[PBE] BBe₂NO₂ (P3m1, #156): crystallographic density D_x = 3.14 g/cc, formation energy ΔE_cp relative to the most competing phases = 96 meV/atom, cohesive energy E_c = 6.35 eV/atom
[PBE] La2MgFeO6 (I4/m): magnetic moment = 0.20 μ_B/atom